According to ωB97M-V//r2SCAN+rVV10, the reaction Ga(CF3COO)* + CF3COOH(g) → Ga(CF3COO)2* + H* (on O) at a top Ga atom (originally bonded to 3 O) on clean (010) facet of β-Ga2O3 (surface unit cell of 1.37 nm²) (remark: not checked against measurements; a state may be metastable; the surface is metastable, as it has a lower form) has a reaction energy of the ligand's uptake of -3.18 eV.
According to r2SCAN+rVV10, the reaction Zr(acac)3* + F* + Hacac(g) → Zr(acac)4* + HF(g) at a top Zr atom (originally bonded to 6 F) on (100) crystal plane of beta-phase ZrF4, as a surface (surface unit cell of 1.54 nm²) (remark: not checked against measurements; a state may be metastable; crowded by its periodic images) has a reaction energy of the ligand's uptake of 0.79 eV.
According to r2SCAN+rVV10, the reaction Zr* + F* + CH4(g) → Zr(CH3)* + HF(g) at a top Zr atom (originally bonded to 6 F) on ZrF4 in the amorphous phase (surface unit cell of 1.39 nm²) (remark: not checked against measurements; one site of one small amorphous model) has a reaction energy of the ligand's uptake of 2.56 eV.
According to r2SCAN+rVV10, the reaction Ag* + SMe2(g) → Ag(SMe2)* at a top Ag atom (originally bonded to 4 Cl) on AgCl (100) (surface unit cell of 1.81 nm²) (remark: not checked against measurements; the whole slab distorted, so it may not be the real surface) has a reaction energy of the ligand's uptake of -0.94 eV.
According to ωB97M-V//r2SCAN+rVV10, the reaction MgCl2(NH3)* + NH3(g) → MgCl2(NH3)2* at a top Mg atom (originally bonded to 5 O) on adsorbate-free MgO(100) (surface unit cell of 1.41 nm²) (remark: not checked against measurements; a state may be metastable) has a reaction energy of the ligand's uptake of -0.65 eV.
At the rev-vdW-DF2//r2SCAN+rVV10 level, the reaction In* + F* + Si(CH3)3(OCH3)(g) → In(OCH3)* + SiF(CH3)3(g) at a top In atom (originally bonded to 3 O and 3 F) on fluorine-terminated bixbyite-type In2O3(111) with a F surface density of 3.4 nm⁻² (surface unit cell of 1.78 nm²) (remark: not checked against measurements) shows a reaction energy of the ligand's uptake of -0.53 eV.
At the HSE06-D3(BJ)//r2SCAN+rVV10 level, the reaction Cu* + Hacac(g) → Cu(acac)* + H* (on O) at a top Cu atom (originally bonded to 3 O) on bare CuO(111) (1.39 nm² cell) (remark: not checked against measurements; r2SCAN+rVV10 distorts this crystal's cell) shows a reaction energy of the ligand's uptake of -2.34 eV.
At the RPBE//r2SCAN+rVV10 level, the reaction HfCl* + F* + SiCl4(g) → HfCl2* + SiFCl3(g) at a top Hf atom (originally bonded to 5 F and 1 O) on amorphous HfO2 with 6.7 F per nm² (1.19 nm² cell) (remark: not checked against measurements; a state may be metastable; one patch of a glass that a learned potential made; the surface is metastable, as it has a lower form) shows a reaction energy of the ligand's uptake of -0.16 eV.
According to HSE06-D3(BJ)//r2SCAN+rVV10, the reaction Al(Me2amd)2* + F* + H(Me2amd)(g) → Al(Me2amd)3* + HF(g) (Me2amd = N,N'-dimethylacetamidinate) at the added Al atom (originally bonded to 5 F) on AlF3/α-AlF3(01-12) with one AlF3 unit added (surface unit cell of 1.92 nm²) (remark: not checked against measurements; a state may be metastable) has a reaction energy of the ligand's uptake of 1.08 eV.
According to HSE06-D3(BJ)//r2SCAN+rVV10, the reaction Zr(CH3)2* + F* + CH4(g) → Zr(CH3)3* + HF(g) at a top Zr atom (originally bonded to already come out onto the surface, 6.4 Å from its site, and has 6 F) on surface-fluorinated monoclinic ZrO2(-111) (F coverage: 18.0 atoms/nm²) (rebuilt surface geometry, in-plane cell area 1.33 nm²) (remark: not checked against measurements; includes a rearrangement of the surface; the surface has many rebuilt forms, and lower ones may exist; the surface is metastable, as it has a lower form) has a reaction energy of the ligand's uptake of 2.50 eV.
According to RPBE//r2SCAN+rVV10, the reaction Zn* + F* + C2H6(g) → Zn(C2H5)* + HF(g) at a top Zn atom (originally bonded to 5 F) on ZnF2(110) (1.65 nm² cell) (remark: not checked against measurements; a state may be metastable) has a reaction energy of the ligand's uptake of 2.42 eV.
According to HSE06-D3(BJ)//r2SCAN+rVV10, the reaction Al* + F* + Sn(acac)2(g) → Al(acac)* + SnF(acac)(g) at a top Al atom (originally bonded to 3 O and 3 F) on fluorinated α-Al2O3(0001), with 15.3 F per nm² (1.37 nm² cell) (remark: not checked against measurements) has a reaction energy of the ligand's uptake of 1.18 eV.
At the HSE06-D3(BJ)//r2SCAN+rVV10 level, the reaction La(CO)* + CO(g) → La(CO)2* at a top La atom (originally bonded to 9 F) on LaF3(0001) (1.33 nm² cell) (remark: not checked against measurements; a state may be metastable) shows a reaction energy of the ligand's uptake of 2.64 eV.
According to ωB97M-V//r2SCAN+rVV10, the reaction Mg(CH3)* + Cl* + CH4(g) → Mg(CH3)2* + HCl(g) at a top Mg atom (originally bonded to 5 Cl) on MgCl2 (10-14) (surface unit cell of 1.56 nm²) (remark: not checked against measurements) has a reaction energy of the ligand's uptake of 2.87 eV.
At the RPBE//r2SCAN+rVV10 level, the reaction Zn* + F* + H2O(g) → Zn(OH)* + HF(g) at a top Zn atom (originally bonded to 4 F and 1 O) on fluorinated (10-10)-oriented wurtzite ZnO, fluorine areal density 11.9×10¹⁴ cm⁻² (surface unit cell of 1.34 nm²) (remark: not checked against measurements; the surface is metastable, as it has a lower form) shows a reaction energy of the ligand's uptake of 0.08 eV.
According to r2SCAN+rVV10, the reaction Ni(NH3)* + NH3(g) → Ni(NH3)2* at a top Ni atom (originally bonded to 5 Cl) on NiCl2(10-14) (1.44 nm² cell) (remark: not checked against measurements) has a reaction energy of the ligand's uptake of -0.77 eV.
At the rev-vdW-DF2//r2SCAN+rVV10 level, the reaction GaCl* + F* + HCl(g) → GaCl2* + HF(g) at the added Ga atom (originally bonded to 6 F) on (01-12) surface of GaF3 with one extra GaF3 unit (surface unit cell of 2.01 nm²) (remark: not checked against measurements) shows a reaction energy of the ligand's uptake of -0.21 eV.
According to r2SCAN+rVV10, the reaction Y(acac)* + Hacac(g) → Y(acac)2* + H* (on O) at a top Y atom (originally bonded to 5 O) on clean bixbyite Y2O3(111) (surface unit cell of 1.94 nm²) (remark: not checked against measurements; a state may be metastable) has a reaction energy of the ligand's uptake of -2.02 eV.
At the RPBE//r2SCAN+rVV10 level, the reaction Hf(NH3)* + NH3(g) → Hf(NH3)2* at a top Hf atom (originally bonded to 6 F) on HfF4 in the amorphous phase (surface unit cell of 1.39 nm²) (remark: not checked against measurements; one site of one small amorphous model) shows a reaction energy of the ligand's uptake of -0.41 eV.
According to HSE06-D3(BJ)//r2SCAN+rVV10, the reaction AlI2* + F* + SiI4(g) → AlI3* + SiFI3(g) at a top Al atom (originally bonded to 4 F and 2 O) on AlOF in the amorphous phase (rebuilt surface geometry, in-plane cell area 1.39 nm²) (remark: not checked against measurements; a state may be metastable; one site of one small amorphous model) has a reaction energy of the ligand's uptake of 0.89 eV.
According to r2SCAN+rVV10, the reaction Si* + F* + HCOOH(g) → Si(HCOO)* + HF(g) at a top Si atom (originally bonded to 3 O and 1 F) on amorphous SiO2 with 4.1 F per nm² (1.45 nm² cell) (remark: not checked against measurements; a state may be metastable; one patch of a glass that a learned potential made) has a reaction energy of the ligand's uptake of 0.55 eV.
According to r2SCAN+rVV10, the reaction Ti(hfac)3* + Hhfac(g) → Ti(hfac)4* + H* (on O) at a top Ti atom (originally bonded to 5 O) on adsorbate-free rutile-type TiO2(110) (surface unit cell of 1.15 nm²) (remark: not checked against measurements; a state may be metastable; crowded by its periodic images; sensitive to the slab's thickness) has a reaction energy of the ligand's uptake of -0.49 eV.
According to RPBE//r2SCAN+rVV10, the reaction Cu(hfac)* + Cl* + Hhfac(g) → Cu(hfac)2* + HCl(g) at a top Cu atom (originally bonded to 4 Cl) on CuCl2(001) (1.67 nm² cell) (remark: not checked against measurements; a lower magnetic state may exist; its electronic state is in doubt) has a reaction energy of the ligand's uptake of 0.84 eV.
According to RPBE//r2SCAN+rVV10, the reaction Sn(HCOO)* + F* + HCOOH(g) → Sn(HCOO)2* + HF(g) at a top Sn atom (originally bonded to 5 O and 1 F) on fluorinated rutile SnO2(110), with 9.3 F per nm² (1.29 nm² cell) (remark: not checked against measurements; a state may be metastable; sensitive to the slab's thickness) has a reaction energy of the ligand's uptake of 1.49 eV.
According to ωB97M-V//r2SCAN+rVV10, the reaction In(acac)2* + F* + Hacac(g) → In(acac)3* + HF(g) at a top In atom (originally bonded to 6 F) on InF3 (01-12) (surface unit cell of 1.17 nm²) (remark: not checked against measurements; a state may be metastable; crowded by its periodic images) has a reaction energy of the ligand's uptake of 0.76 eV.